formula	symmetry	case	functional	remark	result
AlCoIrTi	P4mm	Ni(Ir) defect, 1 in 8	HSE06	-	DOS near EF (about ±0.4 eV) 0.357 states/eV per atom
Nb2Pd2Pt	Cmcm	-	r²SCAN	-	DOS near EF (about ±0.4 eV) 0.696 states/eV per atom; energy relative to the composition-weighted average of Nb2Pt3 and Nb2Pd3 in their I4/mmm forms 18.36 meV/atom
Mn6NiPd	Pmm2	-	r²SCAN	doubtful	DOS near EF (about ±0.4 eV) 0.914 states/eV per atom; DOS spin polarization near EF -24.50 %; largest local magnetic moment (spin contribution) 3.201 μB
AlNbRu2	Fm-3m	Ca(Nb) defect, 1 in 8	WC	-	DOS near EF (about ±0.4 eV) 0.500 states/eV per atom
CoCu2Ni	P3m1	Pd(Co) defect, 11.1% Pd	r²SCAN	-	DOS near EF (about ±0.4 eV) 0.698 states/eV per atom; DOS spin polarization near EF -59.13 %; net spin magnetisation per cell 20.81 μB; largest local magnetic moment (spin contribution) 1.981 μB
C3N4Ti8	C2/m	V(Ti) (q = 0) defect (next to 3 C and 2 N), 30-atom cell	r²SCAN	-	DOS near EF (about ±0.4 eV) 0.304 states/eV per atom
ScMo2In4	I4/mmm	-	rVV10	-	DOS near EF (about ±0.4 eV) 0.614 states/eV per atom
Bi3In3Se8	R-3m	-	r2SCAN+SOC	-	DOS near EF (about ±0.4 eV) 0.299 states/eV per atom
Co2CuRu	I-4m2	-	r²SCAN	-	DOS near EF (about ±0.4 eV) 0.572 states/eV per atom; DOS spin polarization near EF -32.14 %; largest local magnetic moment (spin contribution) 2.090 μB
BiPTi2	P63/mmc	S(P) defect, 1 in 8	r²SCAN	-	DOS near EF (about ±0.4 eV) 0.467 states/eV per atom
Co3Pt5	P4/mmm	-	HSE06	-	DOS near EF (about ±0.4 eV) 0.367 states/eV per atom; DOS spin polarization near EF -21.13 %; largest local magnetic moment (spin contribution) 2.479 μB
In	P63/m	Pb(In) defect (8-fold site), 1 in 24	HSEsol	doubtful: the cells may differ in a second way, such as a distortion that only some of them made, so their differences needn't come from the stated change	DOS near EF (about ±0.4 eV) 0.403 states/eV per atom
NbSi2TiY2	P-4m2	-	HSE06	-	DOS near EF (about ±0.4 eV) 0.472 states/eV per atom; DOS spin polarization near EF 16.64 %; largest local magnetic moment (spin contribution) 0.413 μB
Ir9NiV2	P4/mmm	-	PBEsol	-	DOS near EF (about ±0.4 eV) 0.878 states/eV per atom
Al6CoNi4Rh	Pmm2	-	rMS-RPBEl	-	DOS near EF (about ±0.4 eV) 0.429 states/eV per atom; DOS spin polarization near EF -6.18 %; largest local magnetic moment (spin contribution) 0.946 μB
GeSi2Ti5	Fmmm	N(i) (q = 0) defect, 32-atom cell	vdW-DF-cx	-	DOS near EF (about ±0.4 eV) 0.928 states/eV per atom
C7Nb4Ta3	R-3m	-	HSE06	-	DOS near EF (about ±0.4 eV) 0.287 states/eV per atom
Ir2PdSc4Zn	R-3m	Ag(Zn) defect, 1 in 4	HSE12s	-	DOS near EF (about ±0.4 eV) 0.413 states/eV per atom
Ti6IrPd	Pm-3	-	OFR2	-	DOS near EF (about ±0.4 eV) 1.356 states/eV per atom
Sc3Si2Zn4	P31m	Ge(Si) defect, 1 in 6	OFR2	-	DOS near EF (about ±0.4 eV) 0.372 states/eV per atom
Ge2Ru7Si5	P4/mmm	Ga(Si) defect (site 2 of 3), 20% Ga	PBEsol	-	DOS near EF (about ±0.4 eV) 0.235 states/eV per atom
Au7BaPd5	C2	V(Au) (q = 0) defect (next to 8 Au, 1 Ba and 5 Pd), 26-atom cell	PBEsol	-	DOS near EF (about ±0.4 eV) 0.525 states/eV per atom
TaAu4	C2/m	V substituting for Ta, 1 in 6	r²SCAN	-	DOS near EF (about ±0.4 eV) 0.578 states/eV per atom; DOS spin polarization near EF 14.28 %; net spin magnetisation per cell 3.39 μB; largest local magnetic moment (spin contribution) 2.493 μB
CSi5Sn2	Pm	-	optB86b-vdW	-	DOS near EF (about ±0.4 eV) 0.228 states/eV per atom
InMgPdTi	P4mm	V(Mg) (q = 0) defect, 32-atom cell	PBEsol	-	DOS near EF (about ±0.4 eV) 0.809 states/eV per atom
Fe13Ge3	Pm-3m	Cu(Ge) defect, 1 in 6	r²SCAN	-	DOS near EF (about ±0.4 eV) 0.614 states/eV per atom; DOS spin polarization near EF -42.42 %; net spin magnetisation per cell 67.57 μB; largest local magnetic moment (spin contribution) 2.856 μB
CoNbRu5Ta	P4/mmm	V(Ru) (q = 0) defect (next to 4 Nb and 8 Ru), 32-atom cell	HSE06	-	DOS near EF (about ±0.4 eV) 0.806 states/eV per atom
CuLa2Pd2	C2/m	Ag(Cu) defect, 1 in 6	TM	-	DOS near EF (about ±0.4 eV) 0.756 states/eV per atom
Au2InAl3	P-4m2	-	SCAN+rVV10	-	DOS near EF (about ±0.4 eV) 0.276 states/eV per atom
Hf2Si	I4/mcm	-	r²SCAN	-	DOS near EF (about ±0.4 eV) 0.399 states/eV per atom
Ni6Pt5	P1	Pt(Ni) (q = 0) defect (site 5 of 6), 33-atom cell	HSE06	-	DOS near EF (about ±0.4 eV) 0.312 states/eV per atom; DOS spin polarization near EF -28.11 %; net spin magnetisation per cell 23.1 μB; largest local magnetic moment (spin contribution) 1.264 μB
Ir2NbRh	P4/mmm	C(i) (q = 0) defect, 32-atom cell	r2SCAN+SOC	-	DOS near EF (about ±0.4 eV) 0.447 states/eV per atom